## CrWB8 (chromium tungsten boride) in Pmn21, #31, 2 + 2 superlattice
DFT-r2SCAN results
average distance between W and its 12 nearest neighbours: 2.263 Å

## Pt4CuAuIn2 intermetallic in P4/mmm, #123, 1 + 1 superlattice
DFT-r2SCAN results
DOS within ~0.4 eV of E_F: 0.260 states/eV per atom

## Nb2NiPt intermetallic in P2/m, #10, 4 + 4 superlattice
DFT-r2SCAN results
average distance between Pt and its 12 nearest neighbours: 2.814 Å
average distance between Ni and its 12 nearest neighbours: 2.734 Å

## Hf2OsIn3 intermetallic in P63/mmc, #194
optB88-vdW results
remark: doubtful: it includes the strain energy of another functional's geometry
heat of formation: 0.09 eV/atom